Calculated properties

r²SCAN+rVV10 predicts that the reaction Si-O + HCl → Si-Cl + H-O of one molecule with one Si-O bond in amorphous SiO2 of low density (at one 1.62 Å bond picked as typical, with the attacked Si bonded to 4 O, and the leaving O to 2 Si at an angle of 123° to the bond, at the transition state) (remark: the glass is a bond-switching model) has a QTAIM charge of the attacked Si center of 3.19 e, a net atomic charge of the leaving O from Bader analysis of -1.49 e, a QTAIM charge of the molecule's Cl atom of -0.74 e and an AIM charge on the hydrogen atom being transferred of 0.67 e.